CrTi2Te4 (C2/m) by r²SCAN → DOS at the Fermi level (SOC included) 0.26 per eV per atom
La$_2$Pt$_3$Sn (P6$_3$/mmc, hexagonal) by r²SCAN → absorption cross section per unit volume of a small sphere in water from 400 to 700 nm 13 μm²/μm³, absorption cross section per unit volume of a small sphere in water from 700 to 1350 nm 4.9 μm²/μm³
Sr$_2$Cu$_4$InSn$_3$ (P-4m2, tetragonal), tin-119 Mössbauer spectra by r²SCAN → ⟨δ⟩ relative to CaSnO$_3$ or SnO$_2$ 1.87 mm/s
CsCrF$_6$ (R-3m, rhombohedral) by r2SCAN+U → energy separation between the spin-up and spin-down valence band maxima 1.36 eV, energy separation between the spin-up and spin-down conduction band minima 0.87 eV
selenium disulphide (SeS$_2$) (P1, triclinic) by r²SCAN → r2SCAN-calculated gap in the absence of spin-orbit effects 1.77 eV
CsLiFe$_2$Br$_8$ (C2/m, monoclinic) by r2SCAN+U+rVV10 → mean Fe spin moment together with the spin it induces in its surroundings 5 Bohr magnetons
YNbO2(SeO3)2 (Cmce) by r²SCAN → nearest-neighbour Se–O distance 1.71 angstrom, nearest-neighbour Nb–O distance 1.80 angstrom, nearest-neighbour Y–O distance 2.33 angstrom
Hf$_2$PdZn$_6$ (P-3m1, trigonal) by r²SCAN → Bader partial charge averaged over Hf sites 1.45 e, Bader partial charge averaged over Pd sites -0.96 e, Bader partial charge averaged over Zn sites -0.32 e
Cs$_2$HoLuS$_4$ (P-3m1, trigonal) by r2SCAN+rVV10 shifted to the HSE06 gap (remark: 4f levels left out) → threshold energy for direct absorption of 1 per micrometer 3.81 eV, computed optical absorption onset relative to E$_g$ 0.77 eV, threshold energy for direct absorption of 10 per micrometer 3.95 eV, direct absorption coefficient at 589 nm 0.00 per μm, limiting efficiency of a 0.5-micrometre-thick solar cell based on the direct absorption spectrum 0.2 %
Ba2AmTiO6 (Fm-3m) by r²SCAN → energy above the ground-state hull 25 meV atom⁻¹, cohesive energy (E$_{coh}$) 6.03 eV atom⁻¹, ρ$_{calc}$ 7.48 g/cm³, DFT+SOC formation energy -3.262 eV atom⁻¹
Ca$_2$InAlF$_8$ (P2/m, monoclinic) by r²SCAN → conduction-band effective mass 0.84 m₀
CsYMgI$_6$ (P312, trigonal) by r2SCAN+rVV10 → density of states effective mass for electrons 3.2 m₀, conduction-band effective DOS at room temperature 1.4e+20 cm^-3, energy separation between the two lowest conduction bands 0.22 eV, m$_h$ 2.4 m₀, m*$_{DOS}$,h 5.4 m₀, valence-band effective DOS at room temperature 3.1e+20 cm^-3
Ag4SeS (P4mm) by r²SCAN → m$_h$ (∥ ab) 0.46 m₀, m$_h$* along c 0.62 m₀
CsTlSc2Br8 (R-3) by r2SCAN+rVV10 → density of states effective mass for electrons 12 m₀, conduction-band effective DOS at room temperature 1e+21 cm^-3, energy separation between the two lowest conduction bands 0.00 eV, m$_h$ 8.6 m₀, m*$_{DOS}$,h 9.4 m₀, valence-band effective DOS at room temperature 7.3e+20 cm^-3
SrZnF$_4$ (Cmc2$_1$, orthorhombic) by r2SCAN shifted to the HSE06 gap → threshold energy for direct absorption of 1 per micrometer 8.33 eV, computed optical absorption onset relative to E$_g$ 1.45 eV, threshold energy for direct absorption of 10 per micrometer 8.68 eV, direct absorption coefficient at 589 nm 0.00 per μm, limiting efficiency of a 0.5-micrometre-thick solar cell based on the direct absorption spectrum 0.0 %
Au3Ge2Sb2 (C2/m) by r²SCAN → shear modulus 16.0 GPa, Young's modulus (Y) 44.9 GPa, lateral contraction ratio ν 0.40, ρ$_{calc}$ 10.2 g/cm³, K 70.2 GPa, universal elastic anisotropy index 0.91
Ba$_4$MgU$_3$O$_{12}$ (C2/m, monoclinic) by r2SCAN+U → Bader volume averaged over Ba sites 23.7 Å^3, Bader volume averaged over Mg sites 5.4 Å^3, Bader volume averaged over U sites 15.3 Å^3, Bader volume averaged over O sites 14.9 Å^3
K$_4$SbBr (C2/c, monoclinic) by r2SCAN+rVV10 → energy above the ground-state hull 68 meV atom⁻¹, cohesive energy (E$_{coh}$) 2.29 eV atom⁻¹, ρ$_{calc}$ 2.14 g/cm³, DFT+SOC formation energy -0.959 eV atom⁻¹
MnHfCl$_6$ (R-3, rhombohedral) by r2SCAN+U+rVV10 shifted to the HSE06 gap → threshold energy for direct absorption of 1 per micrometer 4.57 eV, computed optical absorption onset relative to E$_g$ 0.06 eV, threshold energy for direct absorption of 10 per micrometer 4.82 eV, direct absorption coefficient at 589 nm 0.00 per μm, limiting efficiency of a 0.5-micrometre-thick solar cell based on the direct absorption spectrum 0.0 %
Au$_5$In (R32, rhombohedral) by r²SCAN → 5d-projected local density of states at the Fermi level per eV per gold atom 0.082, 5s-projected local density of states at the Fermi level per eV per indium atom 0.15, 5p-projected local density of states at the Fermi level per eV per indium atom 0.36
PbTcO$_4$Cl (C2/m, monoclinic) by r2SCAN+rVV10 → energy above the ground-state hull 49 meV atom⁻¹, cohesive energy (E$_{coh}$) 4.70 eV atom⁻¹, ρ$_{calc}$ 4.74 g/cm³, DFT+SOC formation energy -1.442 eV atom⁻¹
C$_{10}$H$_{10}$Ag$_3$N$_3$O$_{12}$S$_2$ (Pc, monoclinic) by r2SCAN+rVV10 → conduction-band effective mass 6.10 m₀
La$_2$NiRh$_3$Ge$_4$ (P-4m2, tetragonal) by r²SCAN → D(E$_F$) 0.60 per eV per atom
Ba3MgIrO6 (R-3c) by r2SCAN shifted to the HSE06 gap → threshold energy for direct absorption of 10 per micrometer 1.68 eV, limiting efficiency of a 0.5-micrometre-thick solar cell based on the direct absorption spectrum 18.0 %
2H-niobium(IV) selenide (P6$_3$/mmc, hexagonal) by r2SCAN+rVV10 → average interband ε₂ between 800 and 2500 nm 2.9
Ba$_5$PtAg (P2$_1$/m, monoclinic) by r²SCAN → DOS at the Fermi level (SOC included) 0.90 per eV per atom
Ta$_2$MoAu (P4/mmm, tetragonal) by r²SCAN → intraband plasma frequency 4.74 eV, v$_F$,rms 4.58 ×10⁵ m/s, ρ$_{0λ}$ product 10.5 ×10⁻¹⁶ Ω m², smallest intraband plasma frequency 4.71 eV, maximum plasma frequency 4.80 eV, resistivity–mean free path product along the best axis 10.4 ×10⁻¹⁶ Ω m²
Hf$_4$NbIn$_3$ (P4/mmm, tetragonal) by r²SCAN → intraband plasma frequency 3.51 eV, v$_F$,rms 4.35 ×10⁵ m/s, ρ$_{0λ}$ product 18.5 ×10⁻¹⁶ Ω m², smallest intraband plasma frequency 1.18 eV, maximum plasma frequency 4.21 eV, resistivity–mean free path product along the best axis 12.9 ×10⁻¹⁶ Ω m²
Ra$_2$CrNpO$_6$ (Fm-3m, cubic) by r2SCAN+U → oxygen 2p occupation number per atom 5.0, occupied O 2p band centre relative to the VBM -3.00 eV
Ba$_3$BiAs (P2$_1$/c, monoclinic) by r2SCAN+rVV10 shifted to the HSE06 gap → n$_b$(589 nm) 3.39, n(589 nm) at 31° from the a axis 3.47, RI at 589 nm (21° from the c axis) 3.47
KNaIn2Br8 (I-4m2) by r2SCAN+rVV10 → E$_f$ -1.2 eV atom⁻¹
Na$_4$Li$_5$(BO$_3$)$_3$ (C2/c, monoclinic) by r2SCAN shifted to the HSE06 gap → threshold energy for direct absorption of 1 per micrometer 6.69 eV, computed optical absorption onset relative to E$_g$ 0.89 eV, threshold energy for direct absorption of 10 per micrometer 7.50 eV, direct absorption coefficient at 589 nm 0.00 per μm, limiting efficiency of a 0.5-micrometre-thick solar cell based on the direct absorption spectrum 0.0 %